{"compound": "RuCl2(CO)3 adsorbed on Ru(0001) precovered with 3.9 C2H5 per nm²", "system": "1.02 nm² cell", "method": "optB88-vdW//rev-vdW-DF2", "remark": "the same calculation in rev-vdW-DF2 missed its lab check on clean surfaces", "chemisorption or physisorption energy (negative if bound) [eV]": -4.35}
{"compound": "Si2N2O", "space_group": "Cmc2_1, #36", "system": "Sb_i center, in the energetically most favorable arrangement on its migration route", "method": "DD-r2SCAN", "remark": "a rival form or path lies close; not checked against measurements", "trace of the relaxation volume tensor for q = -1, E_F at the VBM [Å³]": 20.1, "relaxation volume for q = -1, E_F at the CBM [Å³]": 9.9}
{"compound": "gas-phase dissociative ionization e⁻ + TeMePh → TeMe⁺ + Ph + 2 e⁻", "method": "B2GP-PLYP-D3(BJ)//ωB97X-D3(BJ)", "remark": "not checked against measurements", "thermodynamic energy threshold E_thr at 0 K [eV]": 11.03}
{"compound": "a-In-Ga-O (cation ratio In:Ga = 3:1)", "system": "O atom (bonded to 2 In and 1 Ga; 3.50 Å from the defect) at an O vacancy with one H 3.6 Å away (charge -1; as H on metal; the missing O was bonded to 3 In and 1 Ga; the metals nearest to the vacant site are Ga at 1.3 Å, In at 1.7 Å, In at 2.6 Å, In at 2.6 Å and In at 3.7 Å)", "method": "LAK on r2SCAN geometries", "remark": "such values missed their lab check; a learned potential made the glass; metals trap two of the electrons, and in HSE06 such forms are almost never as stable as charge +1", "¹⁷O C_Q [MHz]": 5.19}
{"compound": "rutile (TiO2)", "system": "Mg_Ti-V_O, charge -1, spin 1/2, about C1 symmetry, nucleus: O with 3 Ti at 1.88 to 2.05 Å, 2.05 Å from the atom with the most spin, mean of 2 alike", "method": "DD-PBE0 on HSE06 geometries", "isotropic hyperfine parameter a for ¹⁷O [MHz]": 4.70, "anisotropic ¹⁷O hyperfine coupling constant b (A∥ = a + 2b) [MHz]": -2.10, "e²qQ/h for ¹⁷O [MHz]": 1.29, "site spin magnetisation (Voronoi-cell integration) [electrons]": 0.013}
{"compound": "metathesis reaction Ti(CH3)3I + Al(CH3)3 → Ti(CH3)4 + Al(CH3)2I in the gas phase", "method": "ωB97X-D3(BJ)", "R_Ti–I (reacting bond in reactant 1) [angstrom]": 2.56, "Mayer bond order of the first reactant's reacting titanium–iodine bond": 1.08, "atomic charge of Ti in the first reactant from Hirshfeld population analysis [e]": 0.47, "reacting Al-C bond distance in reactant 2 [angstrom]": 1.96, "MBO(Al–C) for the reacting bond in the second reactant": 1.05, "Al Hirshfeld charge (reactant 2) [e]": 0.59}
{"compound": "an As vacancy near the interface of HfO2 on Ga-terminated GaAs(001)", "system": "4.7 Å into the GaAs from interface 1, the upper cation-terminated (001) face of GaAs against HfO2, at a site bonded to 4 Ga", "method": "TASK", "remark": "one site in one model; not converged with the cell's size; the same calculation in HSE06 missed its lab check", "ε(+1/-1) − E_VBM, GaAs [eV]": 0.62}
{"compound": "180° domain wall on the (11-20) plane in wurtzite Al0.583Lu0.417N", "system": "armchair polarity-inversion boundary, single sample of random alloy occupancy over 240 sites", "method": "r2SCAN+rVV10", "remark": "not checked against measurements", "domain wall energy [mJ/m²]": 194, "average Peierls-type barrier for one-step motion of a flat domain wall [mJ/m²]": 172}
{"compound": "m-ZrO2", "system": "Tc_Zr center, total magnetic moment 0 μB for q = +3 and 1 μB for q = +2", "method": "r2SCAN meta-GGA", "remark": "the host also self-traps holes; such barriers missed their lab check, and real ones can be far lower", "ΔE_b for hole capture, q = +2 (classical, from potential energy curves along the configuration coordinate) [eV]": 0.07, "Marcus barrier for valence-band hole capture by the +2 charge state [eV]": 0.08}
{"compound": "substitutional titanium on the silicon site in the vicinity of the polar-face 4H-SiC/SiO2 interface", "system": "within the 4H-SiC layer, 1.3 Å from its C-polar (000-1) face adjoining SiO2 at interface 2, site bonded to 4 C", "method": "HISS", "remark": "one site in one model; one charge is only metastable; includes a wider rearrangement of the stack", "thermodynamic transition level ε(+2/+1) relative to the 4H-SiC valence band maximum [eV]": -1.10}
{"compound": "otherwise clean Si0.5Ge0.5(001)-(2×1) coherently strained to Si (−2.0% strain)", "system": "reaction SiH2* → SiH* + H* (decomposition of an adsorbed fragment; the group's H moves to a surface Si atom that is two bonds from its site) bridging the two atoms of one dimer (Si and Si), slab model with a 2.36 nm² lateral cell", "method": "HSE06-D3(BJ)//r2SCAN+rVV10", "remark": "r2SCAN+rVV10 missed its lab check on barriers; one random arrangement of the alloy; the path was followed in a higher electronic state", "barrier height [eV]": 1.16}
{"compound": "bixbyite In2O3", "space_group": "Ia-3", "system": "N on O's site next to a vacancy of O, net spin 1 μB at charge +2 and 0 μB at charge +1, in a metastable form at charge +2", "method": "HSE06 + one-dimensional multiphonon theory", "remark": "one charge is never the lowest (negative U); the host also self-traps holes; the repulsion is overstated; such values missed their lab check badly, and real capture can be far faster", "hole capture cross-section σ_p at 300 K via direct multiphonon emission, defect charge q = +1 before capture [cm²]": 2.2e-19, "hole capture cross-section σ_p at 150 K via direct multiphonon emission, defect charge q = +1 before capture [cm²]": 5.3e-21, "hole capture cross-section σ_p at 450 K via direct multiphonon emission, defect charge q = +1 before capture [cm²]": 1.1e-18, "hole capture coefficient C_p at 300 K by direct multiphonon capture, initial charge state +1 [cm³/s]": 1.1e-12, "E_a of the hole-capture cross-section σ_p(T) around 300 K (initial charge state q = +1) [eV]": 0.12}